Calculations on ordered AlP0.25As0.75 (P-4m2) with r2SCAN+D4 (remark: doubtful: it includes the strain energy of another functional's geometry) yield a formation enthalpy of -0.6 eV atom⁻¹.

With DFT-r2SCAN, we obtain for Ga5AlN6 (gallium aluminum nitride) (P3m1) (remark: doubtful: two programs disagree under PBEsol) a formation enthalpy of -0.8 eV atom⁻¹.